DFT results

crystal	symmetry	theory	log10 of the conduction electrons per cm³ at 300 K by HSE06
Sc3AsTe2	C2/m	HSE06 with spin-orbit coupling	21.46